First-principles data

Within optB88-vdW, Hf substituting for Ti in TiW7 (space group P4/mmm) (1 in 4) is found to have a density of states within about 0.4 eV of the Fermi energy of 0.436 states/eV per atom.

Au_Ru in SrRu2GeAs (space group I4mm) (1/10 substitution) was studied in HISS, where its density of states within about 0.4 eV of the Fermi energy equals 0.236 states/eV per atom.

Ni_Pt in MgTiIrPt (space group I-4m2) (1/8 substitution) was studied in r2SCAN (remark: doubtful: the average over energy may be far from the value at the Fermi level itself, and can even change the other way), where its density of states within about 0.4 eV of the Fermi energy equals 0.352 states/eV per atom.

Y substituting for Ti in B2 TiRu (space group Pm-3m) (1 in 16) was studied in r2SCAN, where its density of states within about 0.4 eV of the Fermi energy equals 0.254 states/eV per atom.